Calculated properties

Q: What does r2SCAN meta-GGA give for NbRuRhGa (I$\bar{4}$m2)?
A: The ⟨q$_{Bader}$⟩(Nb) is 1.37 e, the ⟨q$_{Bader}$⟩(Ru) is -0.79 e, the ⟨q$_{Bader}$⟩(Rh) is -0.87 e and the ⟨q$_{Bader}$⟩(Ga) is 0.28 e.

Task: estimate the r2SCAN meta-GGA result for CaY$_{3}$Ir (P2$_{1}$/m).
Answer: orbital-resolved DOS at E$_{F}$ for Ca 3d (eV⁻¹ per Ca atom) 0.67, orbital-resolved DOS at E$_{F}$ for Y 4d (eV⁻¹ per Y atom) 0.89 and orbital-resolved DOS at E$_{F}$ for Ir 5d (eV⁻¹ per Ir atom) 0.18

Q: What does r2SCAN meta-GGA give for BaRh6Ge4 (P-6m2)?
A: The computed E$_{gap}$ is 0.0 eV.

Q: What does r2SCAN meta-GGA give for Ba$_{2}$Mg$_{5}$Sn$_{3}$ (Ibam)?
A: The minimum Mg–Sn interatomic distance is 2.86 Å and the minimum Ba–Mg interatomic distance is 3.71 Å.

Task: estimate the r2SCAN meta-GGA result for Rb$_{2}$CoRh$_{2}$S$_{4}$ (Fmmm).
Answer: net magnetic moment μ 0.3 Bohr magnetons per atom

Q: What does r2SCAN meta-GGA give for Co$_{2}$Ni$_{9}$Zn (P4/mmm)?
A: The net magnetization is 0.89 T and the spin polarization at the Fermi level is -59 %.

Q: What does r2SCAN meta-GGA give for SrLaAu10 (Pmmm)?
A: The Fermi-level DOS including spin-orbit effects is 0.44 per eV per atom.

Q: What does r2SCAN meta-GGA give for Ti$_{3}$Co$_{2}$In (P4/mmm)?
A: The fractional change in magnetic moment per fractional change in volume is 1.63 and the bulk modulus B is 130 GPa.

Q: What does r2SCAN meta-GGA give for MgNi$_{2}$Ga$_{3}$ (Cmcm)?
A: The free-carrier plasma frequency is 5.29 eV, the √⟨v_F²⟩ is 6.31 ×10⁵ m/s, the bulk resistivity × electron mean free path is 12.3 ×10⁻¹⁶ Ω m², the plasma frequency along the direction where it is lowest is 4.12 eV, the plasma frequency along the direction where it is highest is 6.19 eV and the ρλ product along the best axis is 9.44 ×10⁻¹⁶ Ω m².

Task: estimate the r2SCAN+rVV10 result for BaCoPuSe$_{3}$ (Cmcm).
Answer: orbital-resolved DOS at E$_{F}$ for Ba 5d (eV⁻¹ per Ba atom) 0.009, orbital-resolved DOS at E$_{F}$ for Co 3d (eV⁻¹ per Co atom) 0.12, orbital-resolved DOS at E$_{F}$ for Pu 6d (eV⁻¹ per Pu atom) 0.015, orbital-resolved DOS at E$_{F}$ for Pu 5f (eV⁻¹ per Pu atom) 0.060 and orbital-resolved DOS at E$_{F}$ for Se 4p (eV⁻¹ per Se atom) 0.007

Task: estimate the r2SCAN+rVV10 result for C6H9N3O2 (P21).
Answer: electron occupation of the 2p subshell per carbon atom 2.6, normalized first moment of the occupied C 2p projected density of states about the VBM -5.45 eV, electron occupation of the 1s subshell per hydrogen atom 0.6, normalized first moment of the occupied H 1s projected density of states about the VBM -6.75 eV, electron occupation of the 2p subshell per oxygen atom 4.7 and normalized first moment of the occupied O 2p projected density of states about the VBM -3.16 eV

Q: What does HSE06 hybrid DFT give for Ni$_{2}$IrCu (Cmmm)?
A: The computed E$_{gap}$ is 0.0 eV.

Task: estimate the r2SCAN meta-GGA result for Sr2CaWO6 (P21/c).
Answer: hole band mass in a direction inclined at 2° to [100] 8.7 m_e, effective mass of holes in the b direction 12 m_e and m$_{h}$ at 2° to the (001) plane normal 17 m_e

Task: estimate the r2SCAN+rVV10 result for K$_{2}$Ni$_{3}$Te$_{4}$ (Fmmm).
Answer: electric field gradient V$_{zz}$ at K 1.29 ×10²¹ V/m², η of the EFG at K 0.15, K NQCC (absolute value) 1.89 MHz, highest zero-field quadrupole resonance frequency of the K nuclei 0.946 MHz, electric field gradient V$_{zz}$ at Te -4.53 ×10²¹ V/m² and η of the EFG at Te 0.18

Task: estimate the r2SCAN+U result for caesium cobaltinitrite (Fm$\bar{3}$).
Answer: ⟨q$_{Bader}$⟩(Cs) 0.93 e, ⟨q$_{Bader}$⟩(Co) 1.24 e, ⟨q$_{Bader}$⟩(N) 0.48 e and ⟨q$_{Bader}$⟩(O) -0.57 e

Task: estimate the r2SCAN+rVV10 shifted to the HSE06 gap result for BaSrMgAs2 (Cmc21).
Answer: long-wavelength index of refraction 2.83, clamped-ion dielectric permittivity ε(∞) 8.02, real refractive index (589 nm) 3.50, long-wavelength birefringence 0.056, birefringence Δn at 589 nm 0.252 and threshold energy for direct absorption of 1 per micrometer 1.81 eV